Calculated properties

r²SCAN gives Mn3FeSnSb3 in C2/c, #15 a mass density of 7.04 g/cm^3, an energy relative to competing phases of 86 meV/atom, an E_coh of 3.25 eV per atom and a Fermi-level density of states of 0.48 per eV per atom.
r²SCAN predicts that TlGa2F7 in I4/mmm has a mass density of 6.43 g/cm^3 and an E_coh of 3.92 eV per atom.
r²SCAN+rVV10 predicts that HfMo2O8 in P-3m1 has a net spin moment of 0.00 μ_B/atom.
r²SCAN gives CoNiBe2 in P4/mmm, #123 a mass density of 6.58 g/cm^3, an energy relative to competing phases of 6 meV/atom, an E_coh of 4.59 eV per atom and a Fermi-level density of states of 0.42 per eV per atom.